Relaxed structures from a DFT study of these cases:
- a Si dangling bond (backed by two O and one Si) with B in place of the Si near the interface of SiO2 on Si(111)
- a Si dangling bond (backed by two O and one Si) near the interface of SiO2 on Si(111)

They can include metastable forms and reference structures, such as a clean host or a free molecule. Learned potentials proposed many of the starting structures, and made any amorphous part.

A periodic cell (BH5O85Si181), relaxed in r2SCAN:
272
Lattice="11.5491 0 0 0 13.3358 0 -0.2515 0.7446 30.4363" pbc="T T T"
Si 9.534 3.625 0.538
Si 7.613 0.203 0.634
Si 11.435 0.281 0.68
Si 1.952 3.451 0.726
Si 0.028 6.898 0.718
Si 3.747 6.933 0.725
Si 1.849 10.276 0.708
Si 5.602 10.333 0.678
Si 9.584 10.26 0.659
Si 3.779 0.389 0.77
Si 5.667 3.599 0.806
Si 7.612 6.851 0.834
Si 7.586 9.166 1.335
Si 7.641 2.464 1.38
Si 11.451 2.508 1.421
Si 1.846 12.521 1.424
Si 1.892 5.716 1.478
Si 9.606 5.806 1.469
Si 11.488 9.136 1.475
Si 3.748 9.153 1.51
Si 5.673 12.524 1.491
Si 9.539 12.471 1.469
Si 5.653 5.817 1.569
Si 3.814 2.5 1.743
Si 7.613 9.159 3.742
Si 7.642 2.474 3.775
Si 11.466 2.495 3.804
Si 1.869 5.775 3.843
Si 9.583 5.803 3.827
Si 11.474 9.143 3.829
Si 1.844 12.499 3.801
Si 5.688 12.5 3.848
Si 9.543 12.481 3.825
Si 5.68 5.822 3.902
Si 3.771 9.153 3.857
Si 3.787 2.489 4.034
Si 9.55 1.371 4.605
Si 7.637 4.699 4.592
Si 11.484 4.695 4.641
Si 1.846 8.017 4.606
Si 9.53 8.042 4.586
Si 5.708 8.06 4.625
Si 3.757 11.385 4.626
Si 7.615 11.363 4.598
Si 11.473 11.374 4.604
Si 1.818 1.364 4.652
Si 5.739 1.368 4.668
Si 3.774 4.721 4.723
Si 1.829 1.361 7.013
Si 5.725 1.365 7.014
Si 9.549 1.371 6.971
Si 7.638 4.709 6.957
Si 11.483 4.703 6.991
Si 1.852 8.03 6.962
Si 9.542 8.042 6.963
Si 5.71 8.056 6.985
Si 3.767 11.38 6.99
Si 7.625 11.363 6.965
Si 11.469 11.375 6.967
Si 3.778 4.715 7.051
Si 7.637 0.241 7.776
Si 11.451 0.249 7.794
Si 3.776 0.265 7.788
Si 1.844 3.589 7.791
Si 5.724 3.598 7.767
Si 9.549 3.595 7.755
Si 3.779 6.946 7.779
Si 7.624 6.93 7.773
Si 11.474 6.933 7.757
Si 1.835 10.252 7.751
Si 5.697 10.273 7.778
Si 9.549 10.262 7.767
Si 1.851 3.593 10.139
Si 5.733 3.599 10.113
Si 9.553 3.604 10.107
Si -0.059 6.936 10.119
Si 3.782 6.937 10.128
Si 7.626 6.937 10.143
Si 1.829 10.247 10.108
Si 5.7 10.271 10.141
Si 9.553 10.268 10.137
Si 7.628 13.578 10.13
Si 3.777 0.265 10.158
Si 11.447 0.251 10.157
Si -0.091 2.49 10.906
Si 3.801 2.516 10.896
Si 7.647 2.466 10.896
Si 1.865 5.816 10.918
Si 5.693 5.811 10.92
Si 9.566 5.83 10.892
Si -0.089 9.143 10.949
Si 3.759 9.159 10.896
Si 7.63 9.167 10.932
Si 1.835 12.462 10.894
Si 5.703 12.484 10.953
Si 9.521 12.478 10.974
Si 3.821 2.543 13.243
Si 7.666 2.464 13.245
Si 9.59 5.839 13.241
Si 3.748 9.156 13.241
Si 1.825 12.448 13.241
Si -0.082 2.499 13.255
Si 1.886 5.812 13.282
Si 5.691 5.802 13.282
Si -0.1 9.134 13.328
Si 7.635 9.174 13.299
Si 5.7 12.485 13.327
Si 9.493 12.487 13.352
Si 1.886 1.377 13.851
Si 7.67 4.702 13.939
Si 5.718 1.407 14.036
Si 5.686 8.052 13.963
Si 9.573 1.389 14.135
Si -0.047 4.722 14.056
Si 1.852 8.022 14.073
Si 9.512 8.019 14.143
Si 3.753 11.36 14.056
Si 11.421 11.373 14.077
Si 3.779 4.724 14.201
Si 7.582 11.356 14.228
Si 1.928 1.355 16.133
Si 7.71 4.677 16.251
Si 5.675 8.053 16.279
Si 5.719 1.424 16.38
Si -0.006 4.746 16.413
Si 1.86 8.012 16.432
Si 3.712 11.35 16.409
Si 11.359 11.366 16.435
Si 9.607 1.409 16.53
Si 9.486 7.956 16.541
Si 3.792 4.721 16.656
Si 7.53 11.331 16.667
Si 3.797 13.598 17.047
Si 7.449 6.816 17.149
Si 1.734 10.248 17.098
Si 0.074 13.622 17.075
Si 1.82 3.457 17.169
Si 5.84 3.651 17.189
Si 9.634 3.689 17.235
Si 7.602 13.655 17.198
Si -0.055 6.945 17.303
Si 3.844 7.034 17.318
Si 5.517 10.154 17.319
Si 9.485 10.166 17.348
H 3.752 13.643 18.526
O 1.536 2.998 18.749
O 6.913 6.52 18.705
O 1.525 10.187 18.727
O 0.574 13.777 18.651
O 7.408 0.578 18.82
O 6.258 3.894 18.783
O 9.781 3.941 18.871
O 4.122 7.393 18.931
O 5.144 9.838 18.924
O 9.579 9.938 19.004
B 11.362 7.105 19.365
Si 1.218 1.624 19.556
Si 6.64 5.217 19.657
Si 4.466 8.689 19.88
O 10.464 6.304 20.016
O 7.933 11.671 20.012
O 0.578 8.023 20.069
Si 1.495 9.406 20.124
Si 9.636 4.886 20.185
Si 8.02 13.276 20.157
O 2.562 1.094 20.276
O 9.543 13.761 20.34
O 8.047 5.051 20.445
Si 8.842 10.386 20.38
O 3.023 9.069 20.53
O 0.139 1.892 20.72
O 5.372 5.374 20.666
O 7.903 9.233 21.008
O 5.451 8.496 21.172
O 0.922 10.446 21.203
Si 10.649 0.873 21.427
O 7.212 13.749 21.439
O 10.236 4.2 21.497
O 9.904 10.771 21.517
O 4.79 1.4 21.551
Si 3.191 1.468 21.709
H 1.329 6.913 21.736
O -0.132 12.864 21.898
Si 6.658 9.171 22.048
Si 11.35 11.249 22.032
O 2.731 2.964 22.142
Si 5.206 5.516 22.273
Si 6.047 0.881 22.412
O 10.021 1.793 22.615
O 6.285 10.656 22.579
O 6.647 6.112 22.676
O 3.933 6.435 22.717
O 1.293 6.798 22.688
Si 10.459 3.356 22.849
O 2.67 13.773 22.853
O 5.132 4.11 23.067
O 0.44 3.394 23.282
O 5.57 13.008 23.343
O 6.643 2.027 23.364
Si 2.009 3.384 23.543
O 7.063 8.432 23.453
Si 2.546 6.336 23.591
O -0.024 10.861 23.572
Si 6.034 11.574 23.886
Si 7.016 6.913 24.014
Si 6.013 3.283 24.138
O 9.678 4.04 24.071
O 2.471 4.806 24.084
Si 2.282 0.701 24.414
O 8.419 6.359 24.631
O 2.384 2.289 24.672
O 0.751 13.616 24.66
O 7.228 4.085 24.803
O 4.818 11.036 24.797
O 7.338 11.736 24.845
O 2.293 10.874 24.922
H 9.865 13.076 24.857
Si 8.654 4.789 25.041
O 5.783 6.621 25.05
O 2.388 7.158 24.987
Si 0.71 10.583 24.973
O 0.566 9.032 25.323
O 5.047 2.833 25.351
O 3.304 13.232 25.37
Si 3.539 11.643 25.579
Si 11.111 13.07 25.619
Si 1.472 7.93 26.07
O 0.03 11.57 26.061
Si 7.544 11.971 26.439
O 9.118 4.666 26.587
Si 5.731 6.257 26.635
O 7.528 13.541 26.819
O 10.932 0.657 26.923
Si 5.091 3.238 26.917
O 8.946 11.292 26.886
O 5.801 4.693 27.026
O 0.356 7.116 26.951
O 7.044 7.015 27.151
O 2.48 8.585 27.167
O 3.754 11.412 27.169
O 4.364 6.78 27.284
O 6.365 11.256 27.252
O 3.627 3.304 27.571
O 5.91 2.111 27.724
O 8.475 2.43 27.772
O 10.934 3.164 27.81
O 10.639 9.367 27.791
Si 7.31 1.35 27.94
O 1.558 1.762 27.915
Si 9.419 3.724 27.871
Si -0.043 1.663 28.032
Si 3.759 8.076 28.013
O 4.906 9.21 28.027
Si 5.021 10.818 27.992
O 9.477 7.045 28.085
Si 10.919 7.777 28.06
Si 9.317 10.267 28.079
O 8.073 9.232 28.242
Si 7.977 7.619 28.285
Si 2.686 2.626 28.682
O 9.204 4.445 29.313
O 7.341 0.728 29.431
O 9.472 11.107 29.449
O 11.071 1.07 29.472
O 0.023 7.603 29.523
O 3.361 7.691 29.521
O 5.069 11.35 29.508
O 3.515 1.572 29.606
O 1.986 3.808 29.568
O 7.279 7.213 29.668
H 1.615 10.975 29.652
H 5.248 4.362 29.761

A periodic cell (BH5O85Si181, charge +2), relaxed in r2SCAN:
272
Lattice="11.5491 0 0 0 13.3358 0 -0.2515 0.7446 30.4363" pbc="T T T"
Si 9.531 3.629 0.533
Si 7.609 0.204 0.625
Si 11.43 0.283 0.669
Si 1.951 3.447 0.714
Si 0.029 6.898 0.71
Si 3.742 6.934 0.707
Si 1.847 10.278 0.698
Si 5.595 10.338 0.67
Si 9.582 10.264 0.651
Si 3.773 0.393 0.758
Si 5.67 3.605 0.796
Si 7.611 6.853 0.831
Si 7.592 9.174 1.34
Si 7.649 2.468 1.385
Si 11.457 2.512 1.424
Si 1.849 12.525 1.425
Si 1.902 5.717 1.482
Si 9.617 5.81 1.475
Si 11.495 9.14 1.477
Si 3.752 9.156 1.509
Si 5.678 12.531 1.496
Si 9.544 12.476 1.473
Si 5.657 5.823 1.57
Si 3.828 2.508 1.74
Si 7.612 9.163 3.74
Si 7.64 2.477 3.773
Si 11.465 2.497 3.802
Si 1.867 5.777 3.841
Si 9.581 5.807 3.827
Si 11.472 9.145 3.826
Si 1.842 12.502 3.798
Si 5.686 12.503 3.847
Si 9.541 12.484 3.823
Si 5.677 5.826 3.9
Si 3.769 9.153 3.852
Si 3.784 2.492 4.028
Si 9.555 1.376 4.611
Si 7.642 4.704 4.597
Si 11.49 4.699 4.647
Si 1.851 8.021 4.612
Si 9.535 8.048 4.595
Si 5.713 8.066 4.631
Si 3.761 11.388 4.63
Si 7.62 11.368 4.605
Si 11.478 11.379 4.609
Si 1.823 1.368 4.658
Si 5.745 1.373 4.672
Si 3.779 4.726 4.73
Si 1.828 1.364 7.016
Si 5.723 1.368 7.015
Si 9.548 1.374 6.974
Si 7.637 4.713 6.958
Si 11.482 4.706 6.994
Si 1.851 8.033 6.965
Si 9.542 8.046 6.967
Si 5.71 8.059 6.987
Si 3.765 11.382 6.991
Si 7.624 11.366 6.968
Si 11.469 11.378 6.968
Si 3.777 4.718 7.054
Si 7.642 0.247 7.783
Si 3.78 0.269 7.795
Si 11.456 0.254 7.802
Si 1.849 3.594 7.801
Si 5.729 3.603 7.776
Si 9.554 3.601 7.763
Si 7.628 6.936 7.782
Si 11.479 6.939 7.766
Si 3.785 6.952 7.786
Si 1.839 10.256 7.761
Si 5.701 10.279 7.788
Si 9.554 10.268 7.776
Si 1.85 3.597 10.146
Si 5.733 3.603 10.118
Si 9.552 3.607 10.112
Si -0.059 6.94 10.124
Si 3.783 6.941 10.132
Si 7.625 6.94 10.149
Si 1.827 10.249 10.114
Si 5.699 10.274 10.147
Si 9.552 10.272 10.143
Si 7.626 13.581 10.135
Si 3.775 0.268 10.161
Si 11.446 0.254 10.162
Si -0.086 2.494 10.917
Si 3.806 2.521 10.906
Si 7.652 2.471 10.907
Si 1.871 5.824 10.931
Si 5.698 5.816 10.932
Si 9.572 5.836 10.902
Si 3.763 9.164 10.909
Si 7.635 9.173 10.943
Si 1.839 12.467 10.905
Si -0.085 9.148 10.963
Si 5.707 12.49 10.964
Si 9.526 12.484 10.988
Si 3.819 2.548 13.25
Si 9.59 5.842 13.246
Si 1.822 12.45 13.249
Si -0.084 2.503 13.262
Si 7.665 2.466 13.253
Si 1.886 5.818 13.291
Si 5.69 5.805 13.29
Si -0.102 9.136 13.338
Si 3.746 9.158 13.251
Si 7.636 9.178 13.306
Si 5.698 12.489 13.332
Si 9.489 12.492 13.362
Si 1.892 1.381 13.866
Si 7.677 4.707 13.952
Si 5.693 8.058 13.976
Si 5.723 1.413 14.054
Si -0.04 4.728 14.066
Si 1.858 8.03 14.1
Si 3.758 11.365 14.068
Si 11.425 11.379 14.096
Si 9.579 1.395 14.154
Si 3.784 4.731 14.217
Si 9.517 8.023 14.159
Si 7.584 11.361 14.245
Si 1.927 1.355 16.145
Si 7.711 4.676 16.259
Si 5.673 8.055 16.287
Si 5.712 1.429 16.394
Si -0.004 4.754 16.418
Si 3.71 11.354 16.415
Si 11.352 11.369 16.448
Si 9.602 1.418 16.545
Si 1.85 8.019 16.456
Si 9.491 7.95 16.549
Si 3.787 4.725 16.663
Si 7.525 11.337 16.676
Si 1.74 10.264 17.13
Si 0.08 13.626 17.098
Si 3.8 13.601 17.069
Si 1.824 3.461 17.186
Si 5.846 3.659 17.205
Si 7.457 6.822 17.165
Si 7.605 13.664 17.221
Si 9.647 3.704 17.259
Si -0.049 6.943 17.334
Si 3.85 7.043 17.337
Si 5.52 10.158 17.341
Si 9.487 10.165 17.36
H 3.756 13.64 18.547
O 6.926 6.52 18.713
O 0.577 13.787 18.666
O 7.404 0.587 18.835
O 1.534 3.003 18.755
O 6.26 3.902 18.79
O 1.542 10.24 18.75
O 9.802 3.972 18.884
O 4.141 7.394 18.937
O 5.141 9.841 18.932
O 9.57 9.93 19.004
B 11.343 7.144 19.399
Si 1.219 1.635 19.578
Si 6.644 5.221 19.675
Si 4.46 8.691 19.898
O 10.432 6.348 20.041
O 0.49 8.127 20.049
O 7.95 11.678 19.999
Si 1.487 9.435 20.146
Si 9.642 4.911 20.207
Si 8.022 13.281 20.174
O 2.567 1.105 20.284
Si 8.846 10.39 20.387
O 9.537 13.789 20.351
O 8.049 5.044 20.457
O 3.014 9.071 20.521
O 0.135 1.909 20.73
O 5.377 5.385 20.673
O 7.904 9.245 21.018
O 5.452 8.501 21.179
O 0.951 10.491 21.228
Si 10.642 0.896 21.443
O 10.252 4.235 21.517
O 9.921 10.777 21.507
O 7.207 13.725 21.457
O 4.796 1.397 21.558
Si 3.197 1.471 21.721
O -0.143 12.887 21.917
Si 11.354 11.273 22.043
Si 6.656 9.181 22.057
O 2.741 2.966 22.156
Si 5.224 5.519 22.283
Si 6.046 0.876 22.427
O 1.443 6.715 22.482
O 10.021 1.822 22.629
O 6.276 10.664 22.583
O 6.669 6.113 22.68
O 3.969 6.444 22.749
H 0.545 6.902 22.761
Si 10.473 3.378 22.864
O 2.667 13.774 22.858
O 5.151 4.106 23.063
O 0.454 3.424 23.293
O 6.655 2.021 23.371
O 5.557 13.012 23.363
O 7.066 8.44 23.459
Si 2.024 3.389 23.556
Si 2.568 6.324 23.58
O -0.041 10.87 23.582
Si 6.021 11.574 23.894
Si 7.023 6.921 24.017
Si 6.027 3.281 24.137
O 9.702 4.074 24.087
O 2.497 4.806 24.108
Si 2.276 0.702 24.419
O 8.426 6.373 24.644
O 2.382 2.288 24.684
O 0.742 13.62 24.66
O 7.24 4.086 24.806
O 4.809 11.03 24.807
O 7.33 11.731 24.85
O 2.344 7.18 24.949
O 2.281 10.863 24.936
H 9.853 13.079 24.857
Si 8.657 4.801 25.05
Si 0.694 10.593 24.981
O 5.79 6.622 25.051
O 0.537 9.036 25.322
O 5.056 2.836 25.35
O 3.291 13.227 25.378
Si 3.528 11.639 25.583
Si 11.1 13.077 25.616
Si 1.459 7.942 26.063
O 0.019 11.58 26.072
Si 7.539 11.972 26.439
O 9.114 4.676 26.599
Si 5.731 6.26 26.633
O 7.527 13.543 26.821
O 10.919 0.669 26.92
Si 5.096 3.243 26.912
O 0.353 7.119 26.949
O 8.941 11.292 26.889
O 5.804 4.698 27.032
O 7.036 7.027 27.159
O 2.477 8.589 27.154
O 3.745 11.41 27.176
O 4.358 6.782 27.275
O 6.365 11.259 27.264
O 3.63 3.309 27.567
O 5.911 2.119 27.731
O 8.479 2.431 27.789
O 10.936 3.174 27.824
O 10.639 9.37 27.801
Si 7.309 1.353 27.935
O 1.554 1.761 27.915
Si 9.418 3.728 27.873
Si -0.048 1.669 28.024
Si 3.755 8.078 28.001
O 4.9 9.212 28.043
Si 5.015 10.821 27.989
O 9.475 7.047 28.093
Si 10.916 7.779 28.058
Si 9.316 10.271 28.079
Si 7.976 7.624 28.287
O 8.075 9.237 28.267
Si 2.686 2.628 28.667
O 9.203 4.451 29.32
O 7.336 0.728 29.431
O 11.07 1.073 29.47
O 0.025 7.601 29.523
O 3.348 7.686 29.511
O 9.478 11.116 29.451
O 5.062 11.357 29.51
O 3.514 1.578 29.604
O 1.991 3.808 29.566
H 1.61 10.981 29.643
O 7.282 7.208 29.675
H 5.254 4.365 29.752

A periodic cell (BH5O85Si181, charge +2), relaxed in r2SCAN:
272
Lattice="11.5491 0 0 0 13.3358 0 -0.2515 0.7446 30.4363" pbc="T T T"
Si 7.579 0.185 0.639
Si 9.514 3.614 0.591
Si 11.42 0.277 0.686
Si 1.943 3.441 0.73
Si 0.016 6.871 0.678
Si 3.713 6.934 0.659
Si 9.577 10.248 0.653
Si 1.842 10.269 0.7
Si 5.593 10.3 0.69
Si 3.761 0.377 0.757
Si 5.66 3.582 0.803
Si 7.599 6.832 0.831
Si 7.584 9.148 1.337
Si 7.624 2.442 1.404
Si 11.445 2.498 1.438
Si 11.484 9.113 1.448
Si 1.833 12.511 1.421
Si 1.883 5.709 1.455
Si 5.623 5.812 1.53
Si 9.597 5.801 1.48
Si 3.732 9.134 1.506
Si 5.649 12.5 1.49
Si 9.521 12.461 1.457
Si 3.807 2.484 1.739
Si 7.617 9.148 3.744
Si 7.638 2.459 3.792
Si 11.469 2.484 3.818
Si 1.871 5.769 3.828
Si 9.585 5.8 3.836
Si 11.476 9.127 3.811
Si 1.844 12.49 3.8
Si 5.683 12.486 3.848
Si 9.54 12.472 3.817
Si 5.671 5.816 3.876
Si 3.768 9.138 3.854
Si 3.789 2.476 4.032
Si 9.552 1.357 4.611
Si 7.631 4.694 4.58
Si 11.49 4.689 4.639
Si 1.846 8.005 4.602
Si 5.709 8.049 4.617
Si 9.537 8.037 4.59
Si 3.757 11.371 4.624
Si 7.615 11.354 4.595
Si 11.472 11.361 4.588
Si 1.824 1.353 4.656
Si 5.737 1.352 4.676
Si 3.775 4.712 4.712
Si 7.646 4.705 6.949
Si 1.844 1.353 7.018
Si 5.736 1.354 7.024
Si 9.56 1.359 6.979
Si -0.051 4.698 6.993
Si 3.791 4.71 7.045
Si 1.865 8.024 6.962
Si 9.558 8.04 6.969
Si 5.722 8.05 6.98
Si 3.777 11.375 6.99
Si 7.636 11.359 6.966
Si 11.48 11.368 6.955
Si 9.562 3.589 7.745
Si 1.846 10.249 7.742
Si 7.649 0.232 7.791
Si 11.468 0.239 7.793
Si 3.788 0.257 7.798
Si 1.862 3.583 7.789
Si 5.736 3.591 7.765
Si -0.058 6.929 7.759
Si 3.794 6.941 7.775
Si 7.637 6.925 7.764
Si 5.709 10.268 7.778
Si 9.562 10.262 7.766
Si 1.882 3.587 10.14
Si 5.756 3.594 10.114
Si 9.575 3.593 10.101
Si -0.028 6.936 10.125
Si 3.813 6.937 10.128
Si 7.648 6.935 10.136
Si 1.853 10.254 10.1
Si 5.723 10.277 10.147
Si 9.578 10.278 10.139
Si 3.8 0.262 10.172
Si -0.072 13.575 10.16
Si 7.65 13.57 10.153
Si -0.062 2.482 10.891
Si 3.83 2.513 10.912
Si 7.67 2.463 10.901
Si 1.9 5.811 10.913
Si 5.722 5.804 10.92
Si 9.591 5.825 10.868
Si -0.06 9.15 10.936
Si 3.777 9.163 10.887
Si 7.66 9.166 10.92
Si 1.864 12.458 10.916
Si 5.72 12.483 10.982
Si 9.555 12.482 10.998
Si -0.042 2.467 13.244
Si 9.622 5.831 13.216
Si 3.789 9.181 13.237
Si 3.861 2.541 13.266
Si 7.699 2.463 13.252
Si 1.946 5.803 13.284
Si 5.735 5.801 13.285
Si -0.059 9.159 13.318
Si 7.66 9.194 13.288
Si 1.868 12.444 13.271
Si 5.72 12.488 13.365
Si 9.546 12.498 13.385
Si 1.931 1.372 13.884
Si 7.716 4.699 13.945
Si 5.715 8.058 13.938
Si -0.005 4.706 13.977
Si 1.887 8.025 14.029
Si 5.758 1.415 14.076
Si 9.561 8.021 14.079
Si -0.075 11.377 14.131
Si 3.777 11.357 14.133
Si 9.605 1.409 14.162
Si 3.837 4.722 14.231
Si 7.625 11.373 14.227
Si 1.985 1.345 16.172
Si 5.707 8.098 16.244
Si 7.784 4.692 16.259
Si 5.775 1.435 16.429
Si 0.071 4.659 16.353
Si 1.965 8.045 16.418
Si 9.483 7.999 16.501
Si 3.742 11.339 16.517
Si -0.121 11.376 16.506
Si 9.65 1.46 16.569
Si 7.598 11.363 16.648
Si 3.888 4.733 16.704
Si -0.023 6.923 16.761
Si 7.462 6.841 17.088
Si 3.852 13.604 17.11
Si 0.099 13.653 17.107
Si 1.925 3.454 17.195
Si 5.949 3.663 17.25
Si 7.667 13.675 17.235
Si 9.7 3.753 17.316
Si 3.925 7.048 17.348
Si 1.756 10.217 17.252
Si 5.62 10.182 17.325
Si 9.532 10.191 17.348
O 6.891 6.621 18.64
H 3.796 13.684 18.587
O 0.525 0.497 18.701
O 1.562 3.035 18.774
O 6.47 3.952 18.819
O 7.495 0.583 18.861
O 9.944 4.141 18.935
O 5.372 9.841 18.945
O 1.479 9.908 18.857
O 4.151 7.478 18.952
O 9.551 9.87 18.98
Si 1.202 1.672 19.582
Si 6.753 5.338 19.634
Si 4.652 8.728 19.898
O 8.063 11.695 20.067
Si 8.066 13.298 20.221
O 2.519 1.081 20.302
Si 9.737 4.923 20.338
O 8.193 5.387 20.396
Si 1.718 9.415 20.363
Si 8.951 10.39 20.391
O 9.545 0.528 20.502
O 10.903 6.13 20.54
O 5.451 5.432 20.611
O 3.29 9.237 20.619
O 0.916 7.979 20.653
O 0.142 1.991 20.76
B 0.406 6.814 21.062
O 5.636 8.441 21.17
O 8.053 9.29 21.151
O 1.194 10.537 21.377
O 10.148 10.757 21.383
Si 10.737 0.908 21.503
O 4.75 1.37 21.542
O 7.171 13.716 21.459
O 9.891 4.005 21.635
Si 3.161 1.437 21.727
O 0.014 12.907 21.849
Si -0.055 11.306 22.047
Si 6.755 9.183 22.114
O 2.706 2.945 22.16
Si 5.207 5.565 22.202
O 1.095 6.184 22.246
Si 6.004 0.863 22.416
H 0.665 5.299 22.476
O 3.828 6.455 22.532
O 6.254 10.636 22.619
O 6.608 6.177 22.675
O 10.252 1.718 22.838
O 2.632 13.787 22.899
Si 10.421 3.322 22.981
O 5.094 4.173 23.009
O 0.438 3.771 23.103
O 6.572 2.052 23.329
Si 2.5 6.283 23.43
O 5.528 13.007 23.361
Si 1.972 3.397 23.523
O 7.13 8.439 23.525
O -0.069 10.962 23.605
Si 5.987 11.573 23.913
Si 7.018 6.91 24.045
Si 5.951 3.316 24.093
O 2.492 4.821 24.053
O 9.739 3.956 24.276
Si 2.183 0.698 24.445
O 8.419 6.306 24.626
O 2.066 7.271 24.601
O 2.154 2.311 24.676
O 7.204 4.07 24.741
O 0.663 13.583 24.655
O 4.749 11.068 24.812
O 7.298 11.728 24.855
H 9.772 13.08 24.899
O 5.761 6.597 25.042
Si 0.639 10.658 25.016
O 2.229 10.904 24.98
Si 8.611 4.751 25.112
O 4.945 2.905 25.287
O 0.434 9.099 25.3
O 3.225 13.274 25.41
Si 3.486 11.68 25.618
Si 11.02 13.097 25.655
Si 1.347 7.95 25.94
O -0.041 11.611 26.124
Si 7.522 11.948 26.451
Si 5.711 6.232 26.637
O 8.985 4.659 26.669
O 7.544 13.516 26.832
O 10.874 0.73 26.918
Si 5.059 3.23 26.881
O 0.293 7.105 26.852
O 8.918 11.25 26.875
O 5.81 4.665 27.002
O 2.48 8.488 26.954
O 7.003 7.025 27.141
O 3.718 11.445 27.2
O 4.319 6.717 27.259
O 6.33 11.245 27.251
O 5.886 2.067 27.611
O 3.61 3.304 27.559
O 8.447 2.405 27.848
O 10.889 3.205 27.833
O 10.621 9.341 27.786
Si 7.275 1.323 27.944
O 1.524 1.797 27.888
Si 9.36 3.719 27.941
Si 3.705 8.045 27.929
O 4.84 9.187 27.911
Si -0.074 1.706 28.044
O 9.445 7.021 28.035
Si 10.888 7.746 28.025
Si 4.987 10.794 27.984
Si 9.3 10.244 28.083
Si 7.954 7.602 28.282
O 8.055 9.213 28.255
Si 2.667 2.627 28.677
O 9.159 4.451 29.368
O 3.273 7.738 29.445
O 9.462 11.097 29.44
O 7.237 14.05 29.435
O 11.065 1.089 29.476
O 0.008 7.536 29.473
O 5.052 11.261 29.513
O 3.489 1.559 29.588
O 1.978 3.808 29.567
H 1.621 10.973 29.643
O 7.275 7.179 29.665
H 5.258 4.316 29.755
